Simulation summary

reduced-density amorphous InGaZnO₄ (ρ = 4.75 g cm⁻³), O atom (bonded to 1 In, 1 Ga and 1 Zn; 3.60 Å from the defect) at interstitial H (charge +1; as a hydroxyl; nearest metals Ga at 2.4 Å, Zn at 2.5 Å, Zn at 2.7 Å, Zn at 2.7 Å and Zn at 3.2 Å); HSE06 on r²SCAN geometries (remark: such values missed their lab check; a learned potential made the glass); C_Q(¹⁷O) 4.37 MHz